Computed values

| Crystal | System | Theory | Remark | Log10 of the net rate per site in s⁻¹, ignoring competing reactions (150 °C) | Log10 of the net rate per site in s⁻¹, ignoring competing reactions (250 °C) | Log10 of the net rate per site in s⁻¹, ignoring competing reactions (350 °C) |
|---|---|---|---|---|---|---|
| OH-terminated amorphous SiO2 (4.1 OH nm⁻²) | reaction O-[C8H11O2Si]* + HfCl4 → O-HfCl3* + [C8H11O2Si]Cl at a full inhibitor layer of trimethoxy(phenyl)silane (bound by SiPh(OMe)3 + H* → SiC8H11O2* + CH4O; 2.1 per nm²), 1.45 nm² cell, gas at 10 Pa | transition-state theory on r²SCAN+rVV10 | not checked against measurements; one patch of a glass that a learned potential made; the slab has a lower form; with estimated vibrations | -17.6 | -12.4 | -10.6 |